Simulation summary

## Pt4PdZn5(110) surface (P4/mmm, #123), d_slab = 4.0 Å
LDA results
work function: 5.2 eV

## GaAlAsSb(010) surface (Cm, #8), d_slab = 13.3 Å
HSE06 results
work function: 4.5 eV

## Nb4W3Mo4(110) surface (C2/m, #12), d_slab = 13.3 Å
PBEsol results
work function: 4.3 eV

## LaBi2Sb2(100) surface (Cmcm, #63), d_slab = 9.0 Å
LDA results
work function: 4.0 eV

## TiVAl2, (100)-cut slab, t_film ≈ 8 Å, surface ∥ parent {110}_tet
HSE06 results
work function: 4.3 eV

## TaNb2Ge6(001) surface (C222, #21), d_slab = 20.2 Å
rev-vdW-DF2 results
work function: 4.4 eV

## La5NS4(110) surface (I4/mmm, #139), d_slab = 5.7 Å
HISS results
work function: 1.9 eV

## Sc3PTe(010) surface (P21/m, #11), d_slab = 7.8 Å
TM results
work function: 3.5 eV

## Hf4AuGeN2 (P-6m2), (11-20) surface, 8.0 Å film
LDA results
work function: 3.4 eV

## SrZn2Sn2(010) surface (P21/m, #11), d_slab = 4.5 Å
PBEsol results
work function: 3.7 eV

## IrNi(001) surface (I41/amd, #141), d_slab = 9.3 Å
PBEsol results
work function: 5.4 eV

## Co3PtNi2, (100)-cut slab, film thickness ~11 Å, plane indexed on the ordered lattice, Fe replacing the outermost Ni atoms
BEEF-vdW results
work function: 4.5 eV

## YPdAl (Pnma), (001) surface, 15.3 Å film
HSE06 results
work function: 3.2 eV

## Ti5In2Sb(100) surface (I4/mmm, #139), d_slab = 6.2 Å
HSE06 results
work function: 4.2 eV

## CoPt3Ni3, (010) film, about 7 Å thick (on the ordered crystal's own axes)
PBEsol results
work function: 5.2 eV

## CoCu3In6(11-20) surface (P3m1, #156), d_slab = 8.9 Å
BEEF-vdW results
work function: 4.4 eV